Simulation summary

SiH3N(CH3)2* dissociation into N(CH3)2* and SiH3* on Mo(321) / r²SCAN+rVV10//rev-vdW-DF2 (remark: the same calculation in rev-vdW-DF2 missed its lab check; it probably has a faster way to split) / activation barrier from the adsorbed reactant: 0.24 eV / energy of the transition state relative to the gas-phase reactant: -3.10 eV
gallium zinc oxide (amorphous, 1 Ga per 2 Zn), O atom (bonded to 1 Ga and 3 Zn; 3.18 Å from the defect) at interstitial H (charge -1; as a hydroxyl; nearest metals Ga at 2.3 Å, Zn at 2.4 Å, Ga at 2.7 Å, Ga at 2.8 Å and Zn at 2.9 Å) / DFT-r2SCAN (remark: such values missed their lab check; a learned potential made the glass; metals trap two of the electrons, and in HSE06 such forms are almost never as stable as charge +1; the sign means little, as η is near 1) / quadrupole coupling C_Q of ¹⁷O: 2.94 MHz / field-gradient asymmetry η: 0.92
am-Ga2O3, O atom (bonded to 3 Ga at 1.87 to 1.91 Å), quenched structure 3, no defects / HSE06 on r²SCAN geometries (remark: such values missed their lab check; a learned potential made the glass) / quadrupole coupling C_Q of ¹⁷O: 6.05 MHz
amorphous Al2O3 surface bearing 7.2 OH groups per nm², reaction [C6H6N]* + Mo(PhEt)2 → [C6H6N]Mo(PhEt)* + PhEt (Mo(PhEt)2 = bis(ethylbenzene)molybdenum) at a full inhibitor layer of aniline (bound by aniline + OH* → C6H6N* + H2O; 4.5 per nm²), less one molecule per cell,, 1.11 nm² supercell / rev-vdW-DF2//r²SCAN+rVV10 (remark: not checked against measurements; one patch of a glass that a learned potential made; the slab has a lower form) / reaction energy (from the separated reactants to the separated products): 1.29 eV
reaction SiBr3* → SiBr2* + Br* on Si-terminated ZrSi2(021) (axes c < a < b) / RPBE//rev-vdW-DF2 (remark: not checked against measurements) / reaction energy (each species adsorbed separately): -0.80 eV
amorphous HfO2 surface bearing 6.7 OH groups per nm², reaction O-[C3H7Cl2Si]* + HfCp(NMe2)3 → O-Hf(C5H5)(NMe2)2* + [C3H7Cl2Si]NMe2* (HfCp(NMe2)3 = (cyclopentadienyl)tris(dimethylamido)hafnium) at a full inhibitor layer of trichloro(propyl)silane (bound by Si(nPr)Cl3 + H* → SiC3H7Cl2* + HCl; 2.5 per nm²), less one molecule per cell,, 1.19 nm² supercell / rev-vdW-DF2//r²SCAN+rVV10 (remark: not checked against measurements; one patch of a glass that a learned potential made) / transition-state energy (relative to the separated reactants): 1.26 eV / activation barrier (from the adsorbed state): 2.23 eV
low-density amorphous structure of InGaZnO4 at 5.53 grams per cubic centimetre, O atom (neighbours Ga at 1.86 Å (which has 4 O), Ga at 1.94 Å (4 O), In at 2.06 Å (5 O); 2.79 Å from the defect) at interstitial H (charge -1; as H on metal; nearest metals Ga at 1.6 Å, Zn at 1.7 Å, Ga at 3.1 Å, Ga at 3.1 Å and Ga at 3.1 Å) / r²SCAN ΔSCF (remark: not checked against measurements; a learned potential made the glass; usually not the lowest form at this charge; without the cell's charged background, about 0.2 eV higher per unit of positive charge) / core-level O 1s binding-energy shift (relative to its element's mean in the defect-free film): -0.19 eV
the gas-phase reaction Al(OtBu)3 + H2O → Al(OH)(OtBu)2 + tBuOH / transition-state theory on r²SCAN-D4//PBE0-D3(BJ) (remark: not checked against measurements; the saddle lies below the separated products; the reactants first form a complex; the barrier from the reactants' complex may be much higher; at the collision or kT/h limit) / log10 of the rate per molecule in s⁻¹ under 100 Pa of the co-reactant (400 °C): 6.9
conversion of MoCl2* and H* into MoCl* and HCl* over the silicon-terminated (10-11) facet of hexagonal MoSi2 / harmonic transition-state theory on r²SCAN+rVV10//rev-vdW-DF2 (remark: the same calculation in rev-vdW-DF2 missed its lab check on barriers; the saddle is only one stage's, and another may be higher; the path may not begin at the reactant's pose; DFT didn't follow the whole path) / log10 of the backward rate constant in s⁻¹ (300 °C, per site at unit coverages): 11.3
free-standing rutile (P42/mnm) GeO2(110) slab with 6 cation layers, adsorbate-free / r²SCAN+rVV10 (remark: the same calculation in HSE06 missed its lab check; the k-mesh can miss a band edge) / ionisation energy (from the bulk band edge, mean of both faces): 8.48 eV
an isolated pair of neutral Pd and W atoms, lowest electronic state found, relative to the separate atoms / scalar-relativistic LDA (remark: not checked against measurements; lacks spin-orbit coupling, which matters here) / interaction energy (1.8 Å apart): 0.337 eV / interaction energy (2 Å apart): -2.673 eV / interaction energy (2.2 Å apart): -3.459 eV
amorphous Si3N4 with 4.3×10¹⁴ cm⁻² NH2 and 4.3×10¹⁴ cm⁻² NH, reaction N-H* + MoO2(acac)2 → N-MoO2(acac)* + Hacac (MoO2(acac)2 = bis(acetylacetonato)dioxomolybdenum), 2.33 nm² supercell / ωB97M-V//r²SCAN+rVV10 (remark: not checked against measurements; its edge-sharing tetrahedra may be unusually reactive; one patch of a glass that a learned potential made; the slab has a lower form) / reaction energy (from the separated reactants to the adsorbed products): -0.88 eV / reaction energy (from the separated reactants to the separated products): -0.02 eV / desorption energy of the gaseous product: 0.86 eV
the gas-phase dissociation Mn(O2CH)⁺ → Mn + O2CH⁺ (rearranged) / ωB97M-V//ωB97X-D3(BJ) (remark: not checked against measurements) / dissociation energy at 0 K: 3.86 eV
hexagonal lanthanum oxide (P-3m1, #164), interstitial H atom next to a Ge dopant on a La site, ground-state structure at each charge state q / DFT-r2SCAN (remark: not checked against measurements) / relaxation volume (charge +2, Fermi level at the valence band top): 4.6 Å³ / relaxation volume (charge +2, Fermi level at the conduction band bottom): 5.1 Å³ / slope of the formation energy with tensile biaxial strain in the (001) plane (charge +2, Fermi level at the valence band top): 228 meV/% / slope of the formation energy with tensile strain under uniaxial stress along [100] (charge +2, Fermi level at the valence band top, minimum over orientations): 14 meV/% / slope of the formation energy with tensile strain under uniaxial stress along [100] (charge +2, Fermi level at the valence band top, maximum over orientations): 60 meV/%
N-doped Ge (Fd-3m, 8.1×10²⁰ cm⁻³, 1.85 at.% substitutional N), periodic dopants in the neutral charge state, undoped r2SCAN lattice vectors, spin-orbit effects omitted, bottom of the conduction band taken at L / LAK on r²SCAN geometries (remark: not checked against measurements; the conduction band edge is ill-defined) / shift on doping of the lowest level into which the conduction band edge splits: -0.793 eV / spectral weight of the lowest level into which the conduction band edge splits: 27 % / shift on doping of the second-lowest level into which the conduction band edge splits: 0.203 eV / spectral weight of the second-lowest level into which the conduction band edge splits: 70 %
gaseous InMeI2, name: diiodo(methyl)indium / PBE0-D3(BJ)//ωB97X-D3(BJ) (remark: not checked against measurements) / vertical ionization energy: 8.97 eV / adiabatic ionization energy: 8.67 eV / adiabatic electron affinity: 1.75 eV
WO(C2H5)Cl3* → WO(C2H4)Cl3* + H* on W(110) / r²SCAN+rVV10//rev-vdW-DF2 (remark: this method puts whole depositions too far uphill; a bond is so stretched that an adsorbate may be little more than its pieces) / reaction energy (each species adsorbed separately): -0.91 eV
gaseous TiF4(NH3)⁻, doublet, anion of: amminetetrafluorotitanium / ωB97X-D3(BJ) / largest F-Ti-N angle: 176 degrees
amorphous SiO2 bearing 4.1 OH groups per square nanometer, O atom (in C3H6O; bonded to C, and to Si of the surface; accepting an H bond from O) of reacted acetone (inserted into a surface Si-O bond), 0.69 nm⁻² coverage / PBEsol ΔSCF on r²SCAN+rVV10 geometries (remark: its lab check passed, but had no case like this; one small patch, and a learned potential made the glass; the surface is metastable, as it has a lower form; other products may be lower) / core-level O 1s binding energy (from the vacuum level of the adsorbate-free surface, calibrated to one measured line): 538.46 eV / core-level O 1s binding-energy shift (relative to the substrate's own line): 0.30 eV
decomposition of adsorbed Mo(NH3)Cl to adsorbed MoCl and NH3 over the Mo/N-terminated (001) surface of β-Mo2N / optB88-vdW//rev-vdW-DF2 (remark: this method puts whole depositions too far uphill; the program warned about an electronic state) / reaction energy (each species adsorbed separately): -0.12 eV
layered hexagonal Al0.75Sc0.25N doped with 16.7 cat% Y, held flat, pinned to the wurtzite polymorph's (0001) surface mesh, biaxial in-plane strain of -1%, cation disorder from a single Al28Sc12Y8N48 SQS / r²SCAN+rVV10 (remark: not checked against measurements) / lattice constant a: 3.318 Å / lattice constant c: 4.687 Å
[SnCl(H2O)3]⁺(aq) + Cl⁻(aq) ⇌ [SnCl2(H2O)2](aq) + H2O / LC-ωPBE-D3(BJ)/SMD//B3LYP-D4 with no outer waters (remark: the same calculation in ωB97M-V/SMD missed its lab check; the method's mean absolute error on like measurements is 8.8 log units) / log10 of the binding constant at 25 °C: 10.2
substitutional C at a site 5.2 Å below the Rh(110) surface, structural relaxation displaces carbon from the site / rev-vdW-DF2 / height of C above the clean surface's top atoms: -3.99 Å / displacement of C from the lattice site: 1.77 Å / distance from C to the nearest Rh: 1.96 Å / Bader charge of C: -0.44 e / largest displacement of a host atom: 0.09 Å
near-interfacial V_O defect with one N atom added, a-HfO2 on a-InGaZn4O7, 6.7 Å into the a-InGaZn4O7 from interface 1 / DFT-r2SCAN (remark: one site in one model; a lower structure may be missing; not checked against measurements) / binding energy (positive if bound) relative to a free N atom (Fermi level at the CBM of amorphous InGaZn4O7): 3.31 eV
zinc-blende boron arsenide, interstitial H atom next to an interstitial H atom, charge 0, C3v symmetry, atom: the defect's H nearest to B, with 1 B as neighbours / DFT-r2SCAN (remark: the cell may be too small) / on-site force constant (stiffest axis, with all other atoms held): 23.7 eV/Å² / on-site force constant (middle axis, with all other atoms held): 4.75 eV/Å² / on-site force constant (softest axis, with all other atoms held): 4.74 eV/Å² / harmonic zero-point energy with H less that with D: 85 meV
dissociative electron ionisation of an isolated InCl2(AsH3) molecule into InCl2⁺, neutral AsH3 and 2 outgoing electrons / PBE0-D3(BJ)//ωB97X-D3(BJ) (remark: not checked against measurements) / thermochemical threshold energy at 0 K: 8.53 eV
gaseous Nb(OMe)2, name: dimethoxoniobium / CCSD(T)//ωB97X-D3(BJ) (remark: not checked against measurements; spin-contaminated) / vertical electron affinity: 0.50 eV
Cl substituting for Sc at the Σ5 (310)[001] symmetric tilt grain boundary in L1_2-Al3Sc, solute concentration at the boundary of 1 atom/1.06 nm² / DFT-r2SCAN (remark: not checked against measurements) / segregation energy from a substitutional site in bulk Al3Sc (negative if bound) (most stable site): -1.96 eV
gas-phase dissociative ionization e⁻ + GeH3(tBu) → GeH3 + tBu⁺ + 2 e⁻ / ωB97M-V//ωB97X-D3(BJ) (remark: not checked against measurements) / thermochemical threshold energy at 0 K: 9.55 eV
amorphous In-Ga-Zn oxide (In:Ga:Zn = 2:2:1), O atom (bonded to 1 In and 2 Ga; 1.61 Å from the defect) at interstitial H (charge +1; as a hydroxyl; nearest metals Ga at 2.3 Å, Ga at 2.5 Å, Ga at 2.6 Å, In at 2.7 Å and In at 3.5 Å) / HSE06 on r²SCAN geometries (remark: such values missed their lab check; a learned potential made the glass; includes a lasting rearrangement of the glass; the sign means little, as η is near 1) / quadrupole coupling C_Q of ¹⁷O: 3.26 MHz
P21/c monoclinic ZrO2 with 12.5% Y and 6.25% Ti cation-site substitution and 3.12% compensating O-site vacancies, stress-free, Zr26Y4Ti2O62 SQS supercell, one configuration / r²SCAN+rVV10 / mean Born effective charge of Y: 4.00 e / mean Born effective charge of Zr: 5.24 e / mean Born effective charge of Ti: 4.85 e / mean Born effective charge of O: -2.61 e
gas-phase reaction ZrCp2(OH)2 → ZrCp2(OH) + OH / r²SCAN-D4//PBE0-D3(BJ) (remark: not checked against measurements) / bond dissociation enthalpy at 298 K: 434.9 kJ/mol